We ran r2SCAN meta-GGA on rhombohedral strontium platinum silicide Sr3Pt7Si2 [R-3m] and found that its absorption of a small sphere in water (400 to 700 nm) is 23 μm²/μm³ and its absorption of a small sphere in water (700 to 1350 nm) is 4.2 μm²/μm³.
We ran r2SCAN meta-GGA on BaPd3In2 [P6/mmm] and found that its absorption of a small sphere in water (400 to 700 nm) is 24 μm²/μm³ and its absorption of a small sphere in water (700 to 1350 nm) is 5.5 μm²/μm³.
When hexagonal silver manganese sulfide AgMnS2 [P63/mmc] is calculated with r2SCAN meta-GGA, the absorption of a small sphere in water (400 to 700 nm) is 14 μm²/μm³ and the absorption of a small sphere in water (700 to 1350 nm) is 9.8 μm²/μm³.
When orthorhombic Ti-Ni-Al compound TiNi6Al5 [Immm] is calculated with r2SCAN meta-GGA, the absorption of a small sphere in water (400 to 700 nm) is 18 μm²/μm³ and the absorption of a small sphere in water (700 to 1350 nm) is 7.0 μm²/μm³.